Simulation summary

We ran DFT (r2SCAN) on CaMo6S8 (R-3) and found that its avg. Bader vol. (Ca) is 14.2 Å^3, its avg. Bader vol. (Mo) is 13.2 Å^3 and its avg. Bader vol. (S) is 23.4 Å^3.